{"compound": "La₂SbBi(112̄0) slab", "space_group": "R3̄m", "system": "4.6 Å thick film", "method": "PET-OMat-S (machine-learned potential)", "specific surface energy [J/m2]": 0.7}
{"compound": "Sc₃In₂AlN₆(100) slab", "space_group": "C2/m", "system": "13.5 Å thick film", "method": "SevenNet-0+D3(BJ) (machine-learned potential)", "specific surface energy [J/m2]": 1.0}
{"compound": "epsilon-Ag₃Sn(100) slab", "system": "9.6 Å thick film", "method": "DFT-PBEsol", "specific surface energy [J/m2]": 0.8}
{"compound": "NiAl₂(001) slab", "space_group": "Immm", "system": "4.0 Å thick film", "method": "DFT (LDA)", "specific surface energy [J/m2]": 1.8}
{"compound": "WMo(010) slab", "space_group": "Cmmm", "system": "8.9 Å thick film", "method": "DFT-PBE", "remark": "doubtful: it includes the strain energy of another functional's geometry", "specific surface energy [J/m2]": 3.1}
{"compound": "Ni3P2Cl2", "space_group": "C2/m", "system": "(010) surface, 7.9 Å film", "method": "DFT-PBE", "specific surface energy [J/m2]": 0.3}
{"compound": "MnFePtNi(110) slab", "space_group": "P4mm", "system": "9.5 Å thick film", "method": "DFT-PBEsol", "specific surface energy [J/m2]": 2.3}
{"compound": "AgCu₂Sn(010) slab", "space_group": "P2₁/m", "system": "8.7 Å thick film", "method": "DFT (LDA)", "specific surface energy [J/m2]": 1.0}